Formula; Case; Method; Remark; Result
I adatom on Pt(111); -; rev-vdW-DF2; -; minimum adsorbate–surface I–Pt distance 2.67 Å
amorphous SiO2 with free surface OH in reconstructed form, with HF added at 5.5 per nm²; recoil ejection of SiF2(OH) from the surface, center-of-mass impulse on SiF2(OH) along the outward normal, with its Si atom 1.40 Å below the highest atom and 1 Si-O bond to the substrate, cell area 1.45 nm², T = 0 K; DFT-r2SCAN; a learned potential made the glass; average QTAIM charge of the O atoms directly bonded to it before the impulse -1.61 e
Ga/RuAl(110) (single adatom, bare surface); -; rev-vdW-DF2; -; "minimum adatom–Ru distance in the ground-state adsorption geometry 2.46 Å; adsorption height at the most stable site, measured from the clean surface's topmost atom 1.92 Å; net atomic charge from Bader analysis at the most stable site 0.20 e; unsigned Hirshfeld spin moment of the adatom in its ground-state adsorption site 0.00 μB"
aqueous cleavage of the Zn-O bond of Zn(OH)(H2O)2-OSn(OH)3 (a cluster model of an oxide of In, Ga, Zn or Sn, such as IGZO or ITO) by H2O2 (keeping its O-O bond); 3 additional explicit water molecules, 1 M etchant, pathway in which the metal first binds the incoming group; LC-ωPBE-D3(BJ)/SMD//B3LYP-D4; "this method missed its lab check; the metal has fewer neighbors than in many solids, so may react far more easily than its film; the metal may hold too few waters; ωB97M-V's barriers on metals are below measured ones; forms with a further bridge, which can be much lower, were left out"; "maximum Gibbs energy rise from the reactants or any minimum to a later transition state at 25 °C 41.7 kJ/mol; base-10 logarithm of the per-bond Eyring rate in s⁻¹ at 25 °C and an etchant concentration of 1 mol L⁻¹ 5.5"